crystal, space group, theory, B_0 [GPa]
MgCrPt2, P4/mmm, r²SCAN, 160
TiNi5Pt5ZnAl8, I-4, r²SCAN, 189
Cs3BiS4, Pnma, r²SCAN, 14
Ni2Pd6CuAu3Al6, Cm, r²SCAN, 166
PoO2, Fm-3m, r²SCAN, 185
K2Hf9N12, C2/m, r²SCAN, 132
AcRhSi3, C2/m, r²SCAN, 113
NbNi6Al, P63/mmc, r²SCAN, 220
LaBi4CrV5W3O32, P1, r²SCAN+rVV10, 65
W2NiPt3, Pm, r²SCAN, 305
TaMoTe3I, Pmna, r²SCAN+rVV10, 37
Sn9Bi6OSe2, Cm, r²SCAN, 27